First-principles data

[r2SCAN meta-GGA] rhombohedral TiNi₃Si₈ (space group R-3m, rhombohedral): density of states within about 0.4 eV of the Fermi level = 0.355 states/eV per atom
[DFT (PBEsol)] Sc4Ge2Sb (space group I-42d), Ga substituting for Sb, 1 in 4: density of states within about 0.4 eV of the Fermi level = 0.685 states/eV per atom
[MS1] tetragonal Ti₃Ir₄In (space group P4/mmm, tetragonal), mercury-on-indium substitution (Hg_{In}), 1-in-4 replacement: density of states within about 0.4 eV of the Fermi level = 0.513 states/eV per atom
[revTPSS] CoAl7 (space group P2/m), Cu substituting for Al (site 2 of 5), 1 in 28: density of states within about 0.4 eV of the Fermi level = 0.451 states/eV per atom